rhombohedral Fe6Si3N2 (R-3m, #166), external pressure of 6 GPa
functional: DFT-LDA
net magnetic moment: 0.28 μB/atom

tetragonal Mn2Co4AlGe (P4/mmm, #123)
functional: PBEsol+DMFT
largest lasting moment of a d shell in the paramagnet: 3.317 μB
largest instantaneous moment of a d shell: 3.517 μB

orthorhombic ordered Mg0.5Zn0.5S (Pmc21, #26), -3.6% strain along the [010] axis, no transverse cell relaxation
functional: PBEsol+D3(BJ)
hole mass (harmonic mean over directions): 0.599 m_e

BaSrHfS4 (P21/m)
functional: PET-MAD-S 1.6 (machine-learned potential)
formation energy: -2.16 eV/atom